| Crystal | Space group | System | Functional | DOS within ~0.4 eV of EF [states/eV per atom] |
|---|---|---|---|---|
| B2 PdAl | Pm-3m | Bi substituting for Pd, 1 in 16 | hybrid DFT (HSE06) | 0.235 |